DFT results

We ran transition-state theory on r2SCAN+rVV10 on the etch step (*Si)(*SiH)SiF2 + HF(g) + H2O(g) → (*SiH)SiF3 + *SiH + H2O(g) (HF breaking the Si-Si back bond, with H2O as the proton's relay; once the site has reacted with 1 HF) on (110)-oriented silicon in which every top surface atom carries one H atom (A_cell = 1.25 nm²) (remark: this method missed its lab check on barriers) and found that its log10 of the rate constant in s⁻¹ for reaction from the adsorbed state at 25 °C is -2.3, its log10 of the rate constant in s⁻¹ for reaction from the adsorbed state at 250 °C is 3.0 and its log10 of the rate constant in s⁻¹ for reaction from the adsorbed state at 600 °C is 5.8.